DFT results

Within hybrid DFT (HSE06), Vac_O–N_O in baddeleyite (zirconium oxide) (charge 0, spin 1/2, on the O site with 4 Zr at a mean 2.21 Å and the O site with 3 Zr at a mean 2.09 Å, about C1 symmetry, nucleus: Zr with 6 O at 2.04 to 2.27 Å, with the most spin) (remark: hardly checked against measurements for such a metal; much of the isotropic part may be the PAW potential's error; the isotropic part is numerically unsure by about 3 MHz; the orbital term is left out, and may be large; the isotropic part lacks core polarization) is found to have an a_iso(⁹¹Zr) of -82.8 MHz. H_i–Vac_O in hafnium zirconate (HfZrO4) (No. 7) (polar orthorhombic phase, Hf and Zr in alternate (001) planes, charge -2, spin 1/2, on the O site with 1 Hf and 2 Zr at a mean 2.11 Å, about C1 symmetry, nucleus: Zr with 1 H at 2.10 Å and 6 O at 2.10 to 2.75 Å, 3.17 Å from the atom with the most spin) was studied in hybrid DFT (HSE06) (remark: hardly checked against measurements for such a metal; much of the isotropic part may be the PAW potential's error; the isotropic part is numerically unsure by about 3 MHz; the orbital term is left out, and may be large; the isotropic part lacks core polarization), where its a_iso(⁹¹Zr) equals -44.9 MHz.